Simulation summary

* Sr2Al2O5 (space group #46): r2SCAN per-atom electron population of the occupied Al(3p) states 0.7, occupied Al 3p band center relative to the valence band maximum -3.73 eV, per-atom electron population of the occupied O(2p) states 5.3, occupied O 2p band center relative to the valence band maximum -2.35 eV
* BiWSbO6 (space group #5): r2SCAN per-atom electron population of the occupied Bi(6s) states 1.8, occupied Bi 6s band center relative to the valence band maximum -8.26 eV, per-atom electron population of the occupied Bi(6p) states 1.3, occupied Bi 6p band center relative to the valence band maximum -3.71 eV, per-atom electron population of the occupied W(5d) states 3.1, occupied W 5d band center relative to the valence band maximum -4.90 eV
* La2PtZn (space group #11): r2SCAN per-atom electron population of the occupied La(5d) states 2.3, EF-referenced center of mass of the occupied La 5d partial DOS -1.95 eV, per-atom electron population of the occupied La(4f) states 0.2, EF-referenced center of mass of the occupied La 4f partial DOS -1.84 eV, per-atom electron population of the occupied Pt(5d) states 8.9, EF-referenced center of mass of the occupied Pt 5d partial DOS -3.43 eV
* C6H12CuN2O4 (space group #14): r2SCAN+rVV10 per-atom electron population of the occupied C(2p) states 2.5, occupied C 2p band center relative to the valence band maximum -6.07 eV, per-atom electron population of the occupied O(2p) states 4.7, occupied O 2p band center relative to the valence band maximum -3.94 eV